| Compound | Space group | System | Theory | Remark | Result |
|---|---|---|---|---|---|
| Cu | Fm-3m | random substitution of copper by fluorine, 12.0 defects per 100 lattice sites, static lattice, directionally averaged | LDA + Kubo-Greenwood on PBEsol geometries | the lattice partly rebuilt itself on relaxing | residual resistivity 64.8 μΩ cm; residual resistivity per defect concentration 5.4 μΩ cm per % of sites |
| TiSi2 | Fddd | random substitution of titanium by cobalt, 11.9 defects per 100 lattice sites, i.e. 36% of the Ti sublattice, static lattice, directionally averaged | PBEsol + Kubo-Greenwood | - | residual resistivity 222 μΩ cm; residual resistivity per defect concentration 19 μΩ cm per % of sites |
| CoSi2 | Fm-3m | random substitution of cobalt by nickel, 25.1 defects per 100 lattice sites, i.e. 75% of the Co sublattice, static lattice, directionally averaged | LDA + Kubo-Greenwood on PBEsol geometries | the extrapolation to zero broadening is over 20% unsure; functionals differ widely on it | residual resistivity 5.7 μΩ cm; residual resistivity per defect concentration 0.23 μΩ cm per % of sites |
| Ru60Al15C25 in the amorphous state | - | quenched from the melt, no thermal motion | LDA + Kubo-Greenwood on PBEsol geometries | the same calculation in r2SCAN missed its lab check on glasses; some light atoms bonded to each other; not fully relaxed; a learned potential made the glass | residual resistivity 166 μΩ cm |